Calculated properties

| Formula | Symmetry | Case | Theory | Computed band gap [eV] | measured |
|---|---|---|---|---|---|
| Ge2MoCrTe6 | - | sheet, +2% uniaxial strain in its plane, at right angles to a shortest lattice vector, other dimensions held | PBE | 0.3 | - |
| PtS2 | P-3m1, No. 164 | -0.8% uniaxial strain along [1-100] | GFN1-xTB (tight binding) | 0.0 | unstrained PtS2 (P-3m1): band gap 0.95 eV (layer-type structure) |